Calculated properties

Task: estimate the HISS result for a ruthenium substitutional on titanium (Ru$_\text{Ti}$) in rutile TiO$_2$ (P4$_2$/mnm) (spin magnetic moments of 2 and 3 μB in charge states +2 and +1, respectively) (remark: a lower electronic state was found; depends on the cell's size; such barriers missed their lab check, and real ones can be far lower).
Answer: classical capture barrier from the configuration-coordinate curves (electron capture at charge +2) 1.27 eV and Marcus capture barrier (electron capture at charge +2) 1.84 eV

Task: estimate the HSE06-D3//r2SCAN+rVV10 result for HBr on unterminated Ge(111)-(2×2) adatom/rest-atom surface (coverage 0.60 per nm², reacted: split into Br (on Ge) and H (on Ge), 1 Br-H bond opened) (remark: the same calculation in r2SCAN+rVV10 missed its lab check; other products may be lower).
Answer: reactive adsorption energy from the gas (negative if exothermic) -2.00 eV

Task: estimate the DFT-HSE06 result for a hydrogen–hydrogen defect pair (H$_\text{i}$–H$_\text{i}$) in beta-Si$_3$N$_4$ (P6$_3$/m) (μ$_{tot}$(q = -1) = 1 μB, μ$_{tot}$(q = -2) = 0 μB, q = -1 in a metastable atomic configuration) (remark: one charge is never the lowest (negative U); the pair isn't bound at some charges).
Answer: transition level above valence band (-1/-2) 2.50 eV and transition level below conduction band (-1/-2) 3.26 eV

Task: estimate the r2SCAN+rVV10 result for the reaction OH* + NH3 → NH2* + H2O (surface group's replacement) on hydroxylated wurtzite ZnO(0001) surface with a bridging OH density of 5.6 nm⁻² (surface cell area 1.08 nm²) (remark: not checked against measurements; the polar slab has an unscreened field).
Answer: adsorption energy before reaction (negative if bound) -1.12 eV

Task: estimate the LAK result for Si-substituted Ta site in an a-Ta$_2$O$_5$ stack with TiN(001) electrodes on both sides and 5.2 more O per square nanometre (mixed N/O site (1 N, 6 O), 2.7 Å from the electrode's outermost plane at interface 1, 8.6×10¹³ cm⁻²) (remark: one site in one model).
Answer: number of Bader electrons that the electrode gains from the defect -0.50 and Bader charge of the Si atom 3.35 e

Task: estimate the rev-vdW-DF2 result for subsurface phosphorus occupying an interstitial position in Si-terminated Mo$_3$Si(110) (areal phosphorus concentration 1.5 nm⁻², lowest-energy configuration with the atom in the first 2.15 Å below the surface) (remark: a host atom moved far off its site; metastable, as a structure with a displaced host atom lies lower).
Answer: largest displacement of a host atom 1.47 Å and strain energy of the host lattice 3.87 eV

Task: estimate the PBEsol on HSE06 geometries result for a copper–aluminum defect pair (Cu$_\text{i}$–Al$_\text{Hf}$) in m-HfO$_2$ (charge +1, spin 1/2, about C1 symmetry, nucleus: O with 1 Cu at 1.90 Å, 1 Al at 2.13 Å and 2 Hf at 2.18 to 2.25 Å, 1.9 Å from the atom with the most spin).
Answer: isotropic ¹⁷O hyperfine coupling a -25.4 MHz, axial ¹⁷O hyperfine coupling b (A∥ = a + 2b) -20.7 MHz, quadrupole coupling eQVzz/h of ¹⁷O -3.54 MHz and net spin on the atom (in its Voronoi cell) 0.126 electrons

Q: What does r2SCAN ΔSCF on r2SCAN+rVV10 geometries give for a surface O atom (bonded to Si, and to Sb of the adsorbate; 0.3 Å below the adsorbate-free surface's top heavy atom; one of 2 alike) beside the adsorbed product of the step O-H* + O-Sb(OEt)2* → (O)2Sb(OEt)* + EtOH (earlier: Sb(OEt)3 binds at O-H and loses OEt as EtOH) on SiO$_2$ (amorphous, 4.1 surface OH per nm²) (coverage = 0.69/nm2) (remark: its lab check passed, but had no case like this; one small patch, and a learned potential made the glass; the surface is metastable, as it has a lower form; the product may have lower forms)?
A: The initial-state part of the O 1s shift (relative to the substrate's own line) is -0.57 eV.

Task: estimate the rev-vdW-DF2 result for the surface dissociation step SiCl$_3$F* + * → SiCl$_2$F* + Cl* on Co/Si-terminated CoSi$_2$(110) (remark: this method missed its lab check).
Answer: activation barrier from the adsorbed reactant 0.47 eV and energy of the transition state relative to the gas-phase reactant 0.07 eV

Task: estimate the r2SCAN+rVV10 result for the reaction Al* + F* + Si(CH3)3(OCH3)(g) → Al(OCH3)* + SiF(CH3)3(g) at a top Al atom (originally bonded to 3 F and 3 O) on fluorinated α-Al2O3(0001), with 10.2 F per nm² (in a rebuilt form of the surface, 1.37 nm² cell) (remark: not checked against measurements; the surface has many rebuilt forms, and lower ones may exist).
Answer: reaction energy of the ligand's uptake -1.05 eV

Task: estimate the r2SCAN ΔSCF on HSE06 geometries result for an O atom (bonded to 1 Si at 1.67 Å and 2 Hf at 2.12 to 2.31 Å; 5.3 Å from the defect's centre; 0.5 Å into the monoclinic HfO2 from the interface) at an O vacancy (charge 0; 1.9 Å into the amorphous SiO2 from the interface) in a stack of m-phase HfO$_2$(001) on an amorphous SiO$_2$ layer (remark: atoms' shifts narrowly missed their lab check; one small model of the interface).
Answer: core-level O 1s binding-energy shift (relative to the same atom without the defect) -0.05 eV

Task: estimate the DD-PBE0 on HSE06 geometries result for Be on B's site next to a vacancy of N in h-BN (P63/mmc) (at the measured lattice, charge -1, spin 1/2, about C2v symmetry, nucleus: B with 3 N at 1.43 to 1.44 Å, 2.47 Å from the atom with the most spin).
Answer: isotropic ¹¹B hyperfine coupling a 4.55 MHz, axial ¹¹B hyperfine coupling b (A∥ = a + 2b) 3.41 MHz, quadrupole coupling eQVzz/h of ¹¹B 3.56 MHz and net spin on the atom (in its Voronoi cell) 0.048 electrons

Task: estimate the DFT-r2SCAN result for monolayer SnTe in the SnS structure (at +1% biaxial strain, in a form that is relaxed from a start with the two planes slid opposite ways, and the metals close together between the chalcogens, on the polar form's lattice) (remark: not checked against measurements).
Answer: energy relative to the polar form 134.91 meV per 4-atom cell

Task: estimate the DFT-HSE06 result for an N atom (bonded to 4 Ga at 1.87 to 2.02 Å; 3.2 Å from the defect's centre; 5.9 Å into the GaN from the interface at the N face (000-1) of GaN) at an N vacancy (charge +3; 6.0 Å into the GaN from the interface at the N face (000-1) of GaN) in a stack of slab of GaN with Si$_3$N$_4$-covered polar faces (remark: one small model of the interface).
Answer: intrinsic-atomic-orbital (IAO) charge of N (ground state) -0.84 e

Task: estimate the HISS result for substitutional copper on the boron site in cubic BAs (F-43m) (spin magnetic moments of 2 and 1 μB in charge states 0 and -1, respectively) (remark: the spin is unsure; such barriers missed their lab check, and real ones can be far lower).
Answer: Marcus capture barrier (hole capture at charge -1) 0.29 eV

Task: estimate the LAK on r2SCAN geometries result for an O atom (neighbours Ga at 1.80 Å (which has 4 O), Ga at 1.90 Å (4 O), In at 2.20 Å (5 O); 2.41 Å from the defect) at interstitial H (charge -1; as H on metal; nearest metals Ga at 1.7 Å, In at 1.9 Å, In at 2.4 Å, Ga at 2.9 Å and Ga at 3.4 Å) in amorphous In-Ga oxide (In:Ga = 1:2) (remark: such values missed their lab check; a learned potential made the glass; usually not the lowest form at this charge).
Answer: quadrupole coupling C_Q of ¹⁷O 3.11 MHz and field-gradient asymmetry η 0.77

Task: estimate the harmonic transition-state theory on optB88-vdW//rev-vdW-DF2 result for the reaction Ni(iPr-dad)2* → Ni(CH3CH(CH2)NCHCHNCH(CH3)CH3)(iPr-dad)* + H* on Al-terminated NiAl(100) (iPr-dad: 1,4-diisopropyl-1,4-diazabutadiene) (remark: the same calculation in rev-vdW-DF2 missed its lab check on barriers).
Answer: log10 of the forward rate constant in s⁻¹ (200 °C) 1.6, log10 of the forward rate constant in s⁻¹ (300 °C) 3.5, log10 of the forward rate constant in s⁻¹ (400 °C) 4.9, log10 of the backward rate constant in s⁻¹ (300 °C, per site at unit coverages) -33.1 and log10 of the reaction probability per collision from the gas (300 °C) 0.0

Task: estimate the ωB97M-V/SMD//B3LYP-D4 result for the cleavage by aqueous H$_3$PO$_4$ of the Si–O bond in the PSG cluster model SiF$_3$-OPO(OH)$_2$ (3 additional explicit water molecules, 1 M etchant, associative mechanism) (remark: this method missed its lab check).
Answer: Gibbs energy barrier at 25 °C (largest rise from the reactants or any minimum reached first, even off the path) 46.5 kJ/mol and log10 of the Eyring rate per bond in s⁻¹ (25 °C, 1 mol/L of etchant) 4.6

Task: estimate the DFT-r2SCAN result for NbSi$_2$ (P6$_2$22) (C40 type).
Answer: Bader charge of Nb (on the site beside 10 Si) 0.87 e and Bader charge of Si (on the site beside 5 Si and 5 Nb) -0.44 e

Q: What does rev-vdW-DF2 give for Cu(hfac)(cod) adsorbed on Al/Cu-terminated η2-CuAl(001) (axes b < c < a) (cod: 1,5-cyclooctadiene, hfac: hexafluoroacetylacetonate) (remark: this method missed its lab check; an adsorbed state has a lower form, perhaps behind a barrier; some starts fell apart, so it may be short-lived)?
A: The adsorption energy (negative if bound) is -3.26 eV and the formation energy (against Cu(s), CH4(g), H2O(g), HF(g) and H2(g)) is 14.69 eV.

Q: What does ωB97M-V//ωB97X-D3(BJ) give for PtCl2(CO) + Cl2 → PtCl4(CO) (gas phase, oxidative addition) (remark: spin-contaminated)?
A: The Eckart tunneling factor at the highest transition state (100 °C) is 1.1, the Eckart tunneling factor at the highest transition state (200 °C) is 1.1, the Eckart tunneling factor at the highest transition state (300 °C) is 1.1 and the Eckart tunneling factor at the highest transition state (400 °C) is 1.

Q: What does rev-vdW-DF2 give for an ordered monolayer of the phosphonic acid C6H6F9O3P (R-PO(OH)2 → RPO3H* + ½ H2, R = 1H,1H,2H,2H-perfluorohexyl) on clean Ru(0001) (packing density 2.27 molecules/nm², 1 per supercell) (remark: not checked against measurements)?
A: The reaction energy per molecule (from the uncoated surface and the gas, negative if favourable) is -2.00 eV, the reaction energy per area (from the uncoated surface and the gas, negative if favourable) is -4.5 eV/nm² and the work function of the uncoated surface is 5.38 eV.

Task: estimate the r2SCAN+rVV10 result for a gain peak (mostly the antisymmetric deformation of CH3 bonded to Si) in the infrared difference spectrum (after less before, reacting groups only, field normal to the surface, 20 cm-1 line width) of the step SiMe3(NMe2) → SiMe3* + NMe2* on clean GaN(10$\bar{1}$0) slab (1.0 nm² supercell) (remark: the product may have lower forms).
Answer: harmonic wavenumber 1470 cm-1

Q: What does r2SCAN molecular dynamics give for the recoil ejection of SiI from the surface of hydrogen-terminated silicon (100)-(2×1) with singly capped dimer atoms and 5.1 × 10¹⁴ cm⁻² of iodine in place of hydrogen (T = 0 K, supercell area 1.18 nm², outward normal recoil of the whole SiI species, with its Si atom 2.35 Å deeper than the topmost atom and 3 Si–Si bonds to the surface) (remark: not checked against measurements; it's so stretched that it may come apart)?
A: The outward kinetic energy left to the SiI once it has escaped (estimated after a recoil of 29.71 eV) is 20.04 eV.

Task: estimate the rev-vdW-DF2 result for the reaction Mo(acac)3(g) + 15/16 Si2H6(g) → Mo(s) + 15/8 SiH3OC(CH3)(CHC(CH3)(O))(g) + 9/16 CH2CCHCCH(g) + 9/16 CH3CHO(g) + 27/16 HCHO(g) (acac: acetylacetonate) (remark: this method missed its lab check, putting depositions too far uphill).
Answer: electronic reaction energy 4.64 eV, reaction free energy with each gas at 1 bar (200 °C) 2.05 eV, reaction free energy with each gas at 1 bar (300 °C) 1.57 eV and reaction free energy with each gas at 1 bar (400 °C) 1.09 eV

Q: What does HSE06-D3(BJ)//r2SCAN+rVV10 give for the reaction Ga(C2H5)3(g) + H* → Ga(C2H5)2* + C2H6(g) (exchange with a surface group; the molecule's C atom bonds to the surface group's H atom, and the rest of the molecule stays on the surface) at a surface N adatom on H-covered AlN(0001)-(2×2) surface with N adatoms (surface cell area 1.00 nm²) (remark: not checked against measurements; a higher saddle may lie on the way; a lower path may exist; the saddle covers only a later part of the step; the saddle covers only part of the step)?
A: The reverse barrier (from the adsorbed products) is 0.68 eV.

Q: What does HISS give for O-site N near the a-Al$_2$O$_3$/a-InGa$_3$Zn$_2$O$_8$ interface (distance from interface 1 into the amorphous InGa$_3$Zn$_2$O$_8$: 6.3 Å) (remark: one site in one model; a metastable level in HSE06; the glass itself may hold the carrier; includes a wider rearrangement of the stack; an unsure charge correction; the same calculation in HSE06 missed its lab check)?
A: The transition level above valence band of amorphous InGa3Zn2O8 (+4/+3) is 3.72 eV.

Task: estimate the harmonic transition-state theory on rev-vdW-DF2 result for the elementary step Co(CH$_2$CHCH$_2$)(CO)* + * → Co(CO)* + CH$_2$CHCH$_2$* on Co(0001) (remark: this method missed its lab check on barriers; a ligand is bound by another atom than usual; DFT didn't follow the whole path).
Answer: log10 of the backward rate constant in s⁻¹ (300 °C, per site at unit coverages) 8.4

Q: What does DFT-r2SCAN give for a vacancy–germanium defect pair (V$_\text{O}$–Ge$_\text{Y}$) in cubic Y$_2$O$_3$ (Y site (6 × O, 2.25–2.33 Å), q = -3) (remark: such values missed their lab check, which had only other elements)?
A: The initial-state Y 3d binding-energy shift from the perfect crystal (one atom 2.9 Å from the defect's centre) is -0.56 eV, the initial-state Y 3d binding-energy shift from the perfect crystal (one atom 3.0 Å from the defect's centre, the lower in value of 2 sorts there) is -0.78 eV, the initial-state Y 3d binding-energy shift from the perfect crystal (one atom 3.0 Å from the defect's centre, the higher in value of 2 sorts there) is -0.70 eV, the initial-state Y 3d binding-energy shift from the perfect crystal (one atom 3.5 Å from the defect's centre) is -0.66 eV, the initial-state Y 3d binding-energy shift from the perfect crystal (one atom 3.6 Å from the defect's centre) is -0.61 eV and the initial-state Y 3d binding-energy shift from the perfect crystal (one atom 4.0 Å from the defect's centre) is -1.08 eV.

Q: What does rev-vdW-DF2 give for AlCl* on Al-terminated Ni$_2$Al$_3$(10$\bar{1}$1)?
A: The zero-point energy change on adsorption is 0.04 eV, the net Bader charge on the adsorbate is -0.21 e, the work function change on adsorption (one adsorbate per 1.21 nm²) is 0.89 eV and the highest harmonic wavenumber of the adsorbate is 502 cm-1.

Task: estimate the r2SCAN+rVV10 result for the ligand transfer F* + SiI(CH3)3 → I* + SiF(CH3)3, which hands I to a top Li atom (originally bonded to 5 F) on LiF(100) (1.18 nm² cell) (remark: not checked against measurements; the product has a lower form).
Answer: reaction energy (from the separated reactants to the separated products) 1.23 eV and desorption energy of the gaseous product 1.15 eV

Task: estimate the LAK with a full core hole on r2SCAN geometries result for an O atom (neighbours Ga at 2.00 Å (which has 6 O), In at 2.14 Å (6 O), In at 2.19 Å (6 O), In at 2.25 Å (5 O)) in amorphous phase of In-Ga-Zn-O with 5:1:3 cation stoichiometry (undefected host, quenched structure no. 6, broadening width 1 eV, energies corrected to reproduce the experimental peak in ZnO) (remark: such values missed their lab check; a learned potential made the glass).
Answer: onset of the O K-edge absorption (where the cross-section reaches 0.25 Mb) 531.84 eV, centroid of the O K-edge absorption (over 528 to 548 eV) 538.69 eV, peak energy of the O K-edge absorption (1st of 3 peaks) 533.4 eV, peak energy of the O K-edge absorption (2nd of 3 peaks) 538.2 eV and peak energy of the O K-edge absorption (3rd of 3 peaks) 540.8 eV